Simulation summary

LiYBr4 in C2/m by LDA (remark: doubtful) → reciprocal of the direction-averaged inverse hole effective mass 1.884 m₀
InGaAlP3 in Cmc21 by r2SCAN → reciprocal of the direction-averaged inverse hole effective mass 0.349 m₀
In4AlP5 in I-4m2 by r2SCAN → reciprocal of the direction-averaged inverse hole effective mass 0.221 m₀
Sr4In6O12Te in I-43m by PBEsol (remark: doubtful) → reciprocal of the direction-averaged inverse hole effective mass 9.241 m₀
monoclinic CsNa2SbSe3S in Cm by r2SCAN+SOC → reciprocal of the direction-averaged inverse hole effective mass 1.603 m₀, E_mix (ref. CsNa2SbSe4 and CsNa2SbS4, both I-42m) 1.081 meV per atom
rhombohedral ordered Cd0.25Zn0.75O in R-3m by LMBJ (remark: doubtful) → reciprocal of the direction-averaged inverse hole effective mass 1.084 m₀
Sr2Al7GaS14 in P1 by optPBE-vdW (remark: doubtful) → reciprocal of the direction-averaged inverse hole effective mass 1.083 m₀
Ba2MgAs2 in Cmc21 by MN15-L → reciprocal of the direction-averaged inverse hole effective mass 0.515 m₀